Within optB88-vdW//rev-vdW-DF2, TiHBr3 adsorbed on Al-terminated Al3Ti(110) (remark: the same calculation in rev-vdW-DF2 missed its lab check) is found to have a ΔEf (vs. Ti(s), HBr(g), H2(g)) of -6.20 eV.
PF on the Al/Ni-terminated (110) surface of NiAl was studied in optB88-vdW//rev-vdW-DF2 (remark: the same calculation in rev-vdW-DF2 missed its lab check), where its ΔEf (vs. HF(g), PH3(g), H2(g)) equals -1.36 eV.
atomic O adsorbed on Rh(211) precovered with 1.7 hfac per nm² (1.78 nm² cell, hfac: hexafluoroacetylacetonate) was studied in r2SCAN+rVV10//rev-vdW-DF2 (remark: the same calculation in rev-vdW-DF2 missed its lab check on clean surfaces; the search may have missed a lower arrangement of the layer; the slab's lower magnetic state isn't used), where its E_f (vs. H2O(g), H2(g)) equals 0.15 eV.
Within HISS, amorphous indium gallium oxide (1:1 In:Ga) with one O replaced by N (O site, d(O–Ga) = 1.88, 1.90 Å and d(O–In) = 2.18 Å in the pristine structure, EF = E_CBM, chemical potentials from ½N2 and ½O2) (remark: a learned potential made the glass; not checked against measurements, and a related check on crystals missed; one site in one model; may include the glass's own relaxation) is found to have a defect formation energy, q = +1 of 5.03 eV and a defect formation energy, q = -1 of 3.39 eV.